RPBE ΔSCF on r²SCAN+rVV10 geometries gives a Cl atom (bonded to Mo; one of 2 alike) of intact adsorbed MoOCl4 on (2×2) phase of fcc-site O on Ir(111) at 1/4 ML coverage (coverage 0.98 × 10¹⁴ cm⁻²) (remark: not checked against measurements; at best metastable, as a reacted form is lower) a BE(Cl 2p3/2) + Φ(adsorbate-free surface) − BE(Cl 2p3/2, Cl bonded to Mo in MoOCl₄ gas) of -2.78 eV.